LDA predicts that triclinic AlCl10H4In (#1) (remark: doubtful: it includes the strain energy of another functional's geometry) has an alloy formation enthalpy from the P1 parent compounds H2AlCl5 and H2InCl5 of -1.073 meV atom⁻¹.